Compound; Case; Method; Remark; Quadrupole coupling constant C_Q of ¹¹⁵In [MHz]
low-density non-crystalline InGaZnO4 (mass density 4.75 g/cm³); "In atom (bonded to 5 O; 3.55 Å from the defect) at an O vacancy (charge 0; the missing O was bonded to 2 In, 1 Ga and 1 Zn; nearest metals Zn at 1.8 Å, Ga at 1.9 Å, In at 2.6 Å, In at 2.6 Å and Ga at 3.3 Å)"; LAK on r2SCAN geometries; "such values missed their lab check, which had only other elements; a learned potential made the glass"; 97